Calculated properties

GGA-PBEsol run on fcc cobalt metal (111), 4.0 Å thick finished: electronic DOS in a window of about ±0.2 eV centered on the Fermi energy = 0.773 states/eV per atom, near-E_F spin polarization = -58.20 %, largest on-site spin moment = 1.662 μ_B